When a Bi_Sn center in orthorhombic SnAl4O7 in Pmn2_1 (1/4 substitution) is calculated with vdW-DF-cx (remark: doubtful: differences from other cells or methods may come from unequal k-meshes, smearings or other settings), the largest spin moment on one atom is 0.601 μB.
We ran MACE-MPA-0 (machine-learned potential) on tetragonal TiV3Cr8 in P-4m2 and found that its volume is 12.8 Å³/atom.